Within ωB97M-V//ωB97X-D3(BJ), the gas-phase dissociative ionization e⁻ + Zr(SiMe3)Cl3 → ZrCl3⁺ + SiMe3 + 2 e⁻ (remark: not checked against measurements) is found to have a 0 K thermochemical threshold energy of 10.32 eV. Within transition-state theory on optB88-vdW//r2SCAN+rVV10, the reaction Ge2H6 → GeH3* + GeH3* on H-terminated Ge(100)-(2×1), one H per surface dimer atom (1.28 nm² surface unit cell, gas-phase pressure of 10 Pa) (remark: r2SCAN+rVV10 missed its lab check on sticking probabilities; with estimated vibrations) is found to have a log10 of the forward rate constant from the adsorbed state (s⁻¹) at 250 °C of -9.2. Within r2SCAN+rVV10, Zr on free-standing 1L h-BN with a single-ring hexavacancy (remark: this method missed its lab check) is found to have a −ΔE_ads at the most stable site, relative to the free atom of 8.10 eV, an energy at the most stable site relative to bulk Zr of -2.14 eV and a relative energy of the deepest site (zero: adatom on pristine sheet) of -7.08 eV. an isolated neutral Pd–Re atom pair (zero of energy at infinitely separated atoms, lowest electronic state obtained) was studied in scalar-relativistic PBE0 (remark: not checked against measurements; lacks spin-orbit coupling, which matters here), where its interaction energy at a separation of 1.1 Å equals 148.4 eV, its interaction energy at a separation of 1.2 Å equals 91.03 eV, its interaction energy at a separation of 1.3 Å equals 55.79 eV, its interaction energy at a separation of 1.4 Å equals 34.11 eV, its interaction energy at a separation of 1.5 Å equals 20.85 eV and its interaction energy at a separation of 1.6 Å equals 12.81 eV. Within HSE06-D3(BJ)//r2SCAN+rVV10, a neutral In atom on Al's site in clean AlN(0001)-2×2 with Al adatoms (1.00 nm² cell) (remark: its k-points omit Γ, so the gap may be too wide) is found to have a computed gap of the thin slab with its surface states (with In in the top atomic layer (a threefold site)) of 1.17 eV, a highest occupied level of the slab (with In in the top atomic layer (a threefold site), relative to vacuum) of -4.62 eV, a lowest unoccupied level of the slab (with In in the top atomic layer (a threefold site), relative to vacuum) of -3.44 eV, a computed gap of the thin slab with its surface states (with In in the third atomic layer) of 1.73 eV, a highest occupied level of the slab (with In in the third atomic layer, relative to vacuum) of -4.58 eV and a lowest unoccupied level of the slab (with In in the third atomic layer, relative to vacuum) of -2.84 eV. Tris(dimethylamino)silane adsorbed on a-Si3N4 surface bearing 4.3 NH2 groups and 4.3 NH groups per nm² (surface cell area 1.16 nm²) was studied in ωB97M-V//r2SCAN+rVV10 (remark: not checked against measurements; one patch of a glass that a learned potential made; the reference surface relaxed to a lower form; the slab has a lower form), where its adsorption energy for molecular (undissociated) adsorption, negative if favorable equals -0.93 eV. A surface N atom (bonded to 3 Al, and to Ga of the adsorbate; 0.1 Å above the adsorbate-free surface's top heavy atom; one of 2 alike) beside reacted GaMe3 (split into CH3Ga (on Al and N) and 2 × CH3 (on Al)) on bare AlN (10-10) substrate (surface coverage 1.08 nm⁻²) was studied in HSE06 ΔSCF on r2SCAN+rVV10 geometries (remark: its lab check passed, but had no case like this; other products may be lower), where its nitrogen 1s ionisation energy referred to the adsorbate-free surface's vacuum level after calibration against a single measured line equals 401.29 eV and its N 1s relative binding energy (substrate line set to zero) equals 0.16 eV. Within ωB97M-V//ωB97X-D3(BJ), gaseous NI2 (name: nitrogen diiodide) is found to have an I-centred 5p character of the orbital holding the additional electron in the fragmented anion of 86 %, a N-centred 2p character of the orbital holding the additional electron in the fragmented anion of 9 % and a r.m.s. radius of the captured electron's orbital in the anion after dissociation of 2.2 Å. Within LAK on r2SCAN geometries, a Ga atom (bonded to 4 O; 3.50 Å from the defect) at an O vacancy holding one H (charge +1; as H on metal; the missing O was bonded to 1 In, 1 Ga and 2 Zn; nearest metals Ga at 1.9 Å, Zn at 2.0 Å, In at 2.3 Å, Zn at 2.6 Å and Ga at 3.5 Å) in underdense amorphous InGaZnO4 of density 5.53 g/cm³ (remark: such values missed their lab check; a learned potential made the glass) is found to have a ⁷¹Ga quadrupole coupling constant (C_Q) of 12.4 MHz. an isolated Cu adatom on single-layer WSe2 (no reaction with the surface) was studied in DFT (PBEsol) (remark: the same calculation in r2SCAN+rVV10 missed its lab check), where its binding energy relative to the free atom (positive = bound) equals 1.38 eV. An O atom (neighbours Ga at 1.86 Å (which has 4 O), Zn at 2.09 Å (3 O), In at 2.12 Å (6 O), Zn at 2.13 Å (4 O); 3.5 Å from the defect) at an O vacancy (charge 0; the missing O was bonded to 3 In and 1 Zn; nearest metals In at 1.8 Å, Zn at 1.8 Å, In at 2.2 Å, In at 2.9 Å and Zn at 3.7 Å) in a-In–Ga–Zn–O with cation ratio In:Ga:Zn = 1:1:2 (spectrum broadened by 1 eV, photon energies calibrated using the experimental ZnO peak) was studied in LAK with a full core hole on r2SCAN geometries (remark: not checked against measurements; a learned potential made the glass), where its O K-edge absorption intensity at the top of peak 1 of 2 (as a cross section) equals 1.13 Mb and its cross section at the 2nd of 2 maxima in the O K-edge NEXAFS equals 1.03 Mb. electron-impact cracking of SnF4(NH3) gas to SnF3(NH3)⁺ + F + 2e⁻ was studied in B2GP-PLYP-D3(BJ)//ωB97X-D3(BJ) (remark: not checked against measurements), where its 0 K thermochemical threshold energy equals 12.51 eV. RuO4 adsorbed on TiN(111) capped by 1 ML O in the next-layer N positions, with one in three O bearing H (surface cell area 0.93 nm²) was studied in r2SCAN+rVV10 (remark: includes a rearrangement of the surface), where its change in the cell's dipole moment on adsorption (positive if its positive end points outward) equals -1.05 e Å, its ΔΦ equals 2.04 eV, its ZPE correction to the adsorption energy equals -0.03 eV and its harmonic adsorption entropy at 250 °C and 1 bar equals -159 J/(mol K). Cu(100)-supported Pt5 cluster (best structure from the search, no reaction with the substrate) was studied in RPBE (remark: the same calculation in r2SCAN+rVV10 missed its lab check; a larger cell may hold a lower, longer shape), where its energy gain per atom on clustering of isolated adatoms (positive if clustering is favourable) equals 0.26 eV, its E_detach (one atom to an isolated adatom) equals 0.56 eV, its E/atom above the bulk metal equals 0.18 eV, its energy released per atom on forming the adsorbed cluster from free gas-phase atoms (positive if exothermic) equals 4.65 eV and its E_3 + E_2 − EN (adsorbed clusters, N the total number of atoms) equals 0.48 eV. a freestanding HfO2 membrane with (001) faces and 6 cation layers, derived from the tetragonal P42/nmc polymorph (planes indexed using lattice constants 3.6, 3.6, 5.2 Å, after adsorption of 4 H2O on each face of the 25 Å² cell) was studied in r2SCAN+rVV10 (remark: not checked against measurements; the film left that phase as it relaxed, and what it became depends on the search; some molecules are loosely bound and turn easily; sensitive to the arrangement of H), where its absolute value of the vacuum-level discontinuity across the film equals 1.26 eV. Within PBEsol ΔSCF on r2SCAN+rVV10 geometries, a Br atom (bonded to Hf, and to 2 Mo of the surface; one of 2 alike) of intact adsorbed HfBr4 on half-monolayer (2×1) phase of O in triply coordinated sites on Mo(110) (surface coverage 0.89 nm⁻²) (remark: its lab check passed, but had no case like this; partly dissociated, with a bond stretched by over 18%) is found to have a Br 3d5/2 BE (vs. EF, one-point calibration to experiment) of 69.03 eV. Within ωB97X-D3(BJ), the reactant complex of the gas-phase abstraction Ni(dmap)2 + H → Ni(CH3N(CH3)CHCH(CH3)O)(dmap) + H2 (doublet; dmap: 1-dimethylamino-2-propoxide) is found to have a molar entropy at 298 K and 1 bar referenced to the isolated reactants of -88.0 J/(mol K), a length of the extra nickel-hydrogen bond connecting the two reaction partners of 1.44 Å, a MBO(Ni–H) for the additional bond between reactants 1 and 2 of 0.92, a Hirshfeld partial charge summed over the first reactant's atoms of 0.03 e and a sum of atomic spin populations over the first reactant of 0.98. Tricarbonyl(trimethylenemethane)ruthenium adsorbed on a full inhibitor layer of bis(dimethylamino)dimethylsilane (bound by SiMe2(NMe2)2 + H* → SiC4H12N* + C2H7N; 2.0 per nm²) on amorphous TiO2 with 4.1 OH per nm² (1.46 nm² cell, gas at 10 Pa) was studied in transition-state theory on rev-vdW-DF2//r2SCAN+rVV10 (remark: not checked against measurements; one patch of a glass that a learned potential made; with estimated vibrations), where its log₁₀ of the equilibrium fractional surface coverage of the undissociated molecule at 250 °C, reactions excluded equals -9.7. an isolated pair of neutral H and W atoms (lowest electronic state found, positive if the W end is positive) was studied in scalar-relativistic r2SCAN, where its dipole moment at a separation of 0.3 Å equals 0.39 D, its dipole moment at a separation of 0.35 Å equals 0.41 D, its dipole moment at a separation of 0.4 Å equals 0.33 D, its dipole moment at a separation of 0.45 Å equals 0.12 D, its dipole moment at a separation of 0.5 Å equals -0.03 D and its dipole moment at a separation of 0.6 Å equals 0.09 D. one Co atom on substrate-free graphene with a V6 hole (one C6 ring removed) and one H attached to each of its 6 rim atoms was studied in RPBE on r2SCAN+rVV10 geometries (remark: the same calculation in r2SCAN+rVV10 missed its lab check), where its −ΔE_ads at the most stable site, relative to the free atom equals 0.66 eV, its ΔETS for atom permeation, referenced to the gas-phase atom equals 0.14 eV, its relative energy of the deepest site (zero: adatom on pristine sheet) equals -0.52 eV and its energy relative to an adatom on the pristine sheet at the transition state for passing through equals 0.28 eV. Within transition-state theory on optB88-vdW//r2SCAN+rVV10 (no better than guessing on published processes), the initial uptake of MoO2Cl2 after the inhibitor butylphosphonic acid (100 Pa; a full layer wherever it stays) on bare Mo(110) versus amorphous TiO2 with 4.1 OH per nm² (precursor at 10 Pa) (remark: r2SCAN+rVV10 missed its lab check on sticking probabilities; first steps on ideal surfaces, not a film's selectivity; one patch of a glass that a learned potential made; this approach missed its lab check on selectivity) is found to have a log10[uptake rate on Mo(110) / uptake rate on TiO2] at 250 °C of -22.5. Within a mean-field microkinetic model on rev-vdW-DF2 (worse than guessing on published processes), the thermal ALD process for Al3Ta with TaI5 as the first precursor and Al(C2H5)3 as the second reactant on Al-terminated Al3Ta(110) (doses: 10 Pa for 2 s then 100 Pa for 10 s, with 5 s purges) (remark: this model missed its lab check; growth from the precursor alone may be false; whether it grows is reversed if a metal atom can join or leave the film with one halogen; no growth of Al3Ta; that may be false, as this functional puts deposition too far uphill; not yet steady) is found to have a net Al GPC at 100 °C of -0.030 atoms/nm² and a net Ta GPC at 100 °C of 0.019 atoms/nm². Ga-site Cu (CuGa) in GaN (charge -1, spin 1/2, about Cs symmetry, nucleus: Ga with 4 N at 1.92 to 1.97 Å, 3.14 Å from the atom with the most spin, mean of 2 alike) was studied in DD-PBE0 on HSE06 geometries (remark: the isotropic part lacks core polarization), where its isotropic hf interaction constant a of ⁶⁹Ga equals -22.7 MHz and its Ga-69 dipolar hyperfine constant A_dip (A∥ = A_iso + 2A_dip) equals 0.70 MHz. Within r2SCAN meta-GGA, an O atom (bonded to 1 In, 1 Ga and 1 Zn; 3.20 Å from the defect) at an O vacancy (charge 0; the missing O was bonded to 2 In, 1 Ga and 1 Zn; nearest metals Zn at 1.5 Å, In at 1.9 Å, Ga at 2.5 Å, In at 2.6 Å and Zn at 3.1 Å) in a-In–Ga–Zn–O with cation ratio In:Ga:Zn = 2:1:2 (remark: such values missed their lab check; a learned potential made the glass; the sign means little, as η is near 1) is found to have a ¹⁷O quadrupole coupling constant (C_Q) of 3.89 MHz and a ηQ of 0.99. Within PBEsol on HSE06 geometries, a missing In atom complexed with In-site Zn (VIn–ZnIn) in bixbyite In2O3 (space group Ia-3, No. 206) (charge -1, spin 1/2, on the In site with 6 O at a mean 2.18 Å and the In site with 6 O at a mean 2.19 Å, about C1 symmetry, nucleus: O with 4 In at 2.16 to 2.26 Å, 3.62 Å from the atom with the most spin) is found to have an isotropic ¹⁷O HFCC of -4.81 MHz, an anisotropic part b of the ¹⁷O hyperfine interaction (A∥ = a_iso + 2b) of -3.72 MHz, a ¹⁷O NQCC of -1.15 MHz and a local spin population from Voronoi analysis of 0.021 electrons. CH3C adsorbed on Pt(111) was studied in rev-vdW-DF2, where its minimum adsorbate–surface C–Pt distance equals 2.00 Å, its r(C–C) within the adsorbate equals 1.49 Å and its internal C-H bond length of the adsorbate equals 1.10 Å. Ta(N(CH3)2)(NH) adsorbed on N-terminated ε-TaN(10-11) was studied in r2SCAN+rVV10//rev-vdW-DF2 (remark: the same calculation in rev-vdW-DF2 missed its lab check), where its ΔE_form (ref. Ta(s), CH4(g), NH3(g), H2(g)) equals -0.61 eV. O-site P (PO) in corundum (Al2O3) (μ_tot(q = +5) = 0 μB, μ_tot(q = +4) = 1 μB) was studied in r2SCAN meta-GGA (remark: it has rearranged away from the named sites; an unsure charge correction; this method missed its lab check), where its (+5/+4) defect level above the top of the valence band equals 1.38 eV and its (+5/+4) defect level below the bottom of the conduction band equals 5.77 eV. An isolated [10-10] wire in vacuum, 0.92 nm in diameter, of MoP (space group P-6m2, No. 187) (26 atoms/cell, cell formula Mo13P13, 300 K, I ∥ wire axis) was studied in RPBE on rescaled r2SCAN geometries (remark: not checked against measurements; functionals differ widely on its moments), where its ballistic conductance equals 2.17 G₀, its Sharvin conductance per unit area equals 0.249 ×10¹⁵ S/m², its ballistic conductance per unit area relative to bulk equals 0.417, its conductivity ratio σ/σ_bulk assuming equal, constant relaxation times equals 0.127 and its percentage of ballistic conductance from the spin channel that dominates transport equals 50 %. Within DFT-LDA, polar orthorhombic HfO2 (space group 29) with a cation-site Ti fraction of 6.25% (-1% biaxial strain relative to the polar phase's (001) plane, lowest-energy orientation for this phase, one Hf30Ti2O64 SQS cell) (remark: not checked against measurements) is found to have a pseudocubic short-axis length of 4.908 Å, an intermediate axis length of the pseudocubic unit cell of 5.016 Å and a maximum pseudocubic lattice parameter of 5.118 Å. a Si dangling bond (backed by three C) near the interface of SiO2 on the polar faces of 4H-SiC (0.8 Å into the 4H-SiC from interface 1, the Si face, (0001), of 4H-SiC against SiO2, total charge 0, reaction: Si-H + HCl → Si-Cl + H2) was studied in r2SCAN+rVV10 + transition-state theory with a kT/h prefactor (remark: one path at one site in one model; not checked against measurements), where its log10 kf (kf in s⁻¹, ZPE-corrected) at 125 °C equals -4.0, its log10 kf (kf in s⁻¹, ZPE-corrected) at 400 °C equals 3.2, its log10(k_reverse [s⁻¹]) at 125 °C, incl. ZPE equals -3.1 and its log10(k_reverse [s⁻¹]) at 400 °C, incl. ZPE equals 3.7. O_i defect in amorphous Ga-Zn oxide, cation ratio Ga:Zn = 1:1 (at a site where it rests at charge 0 as a peroxide ion, with O bonded to Zn at 2.10 Å, Ga at 2.25 Å, Ga at 2.27 Å, Zn at 2.34 Å, and O bonded to Zn at 1.98 Å, Zn at 2.06 Å, Zn at 2.06 Å) was studied in HSE06 (relaxed in HSE06) (remark: a learned potential made the glass; not checked against measurements, and a related check on crystals missed; one site in one model), where its effective Hubbard correlation energy U of the defect equals -0.62 eV.